DFT results

compound, symmetry, functional, remark, top optical phonon [cm-1]
Pt3Cu7, Amm2, MACE-MPA-0 (machine-learned potential), without LO-TO splitting, 223
TiLi2I6, "P-31m, No. 162", PET-OMAD-S+D3(BJ) (machine-learned potential), without LO-TO splitting, 306